Simulation summary

When Hf3Co2NiSi3 (P3m1, trigonal) is calculated with SevenNet-l3i5 (machine-learned potential), the mean atomic volume is 16.4 Å^3/atom.